DFT results

rev-vdW-DF2 predicts that CCHC on Si-terminated HfSi(210) (b < c < a setting) (remark: this method missed its lab check) has a formation energy (against CH4(g) and H2(g)) of 4.08 eV.

r²SCAN with semicore states predicts that a Ga atom (bonded to 5 O at 1.85 to 2.08 Å) in amorphous mixed oxide of indium, gallium and zinc in the atomic proportions 1:4:1 (defect-free, melt-quenched sample 1) (remark: such values missed their lab check; a learned potential made the glass) has a quadrupole coupling C_Q of ⁷¹Ga of -13.1 MHz.